Within r2SCAN+rVV10 shifted to the HSE06 gap, Mg2NaRb3Br8 in P-3m1, No. 164 is found to have an ordinary refractive index at 589 nm of 1.67 and a nc(589 nm) of 1.69. HfH2Se in R3m, No. 160 was studied in r2SCAN shifted to the HSE06 gap, where its ordinary refractive index at 589 nm equals 3.09 and its nc(589 nm) equals 3.64.